DFT results

formula & case & functional & remark & energy of the defect at the boundary minus that of the same defect in bulk MoSi2 [eV] \\
\hline
diffusion of the interstitial N along the coincidence interface of tetragonal MoSi2(110) with Si-terminated 3C-SiC(111) & 4:9 lattice match, 0.1° rotation, strains of -2% and -2.3% in SiC & r²SCAN & this method missed its lab check; an idealized interface & -4.96 \\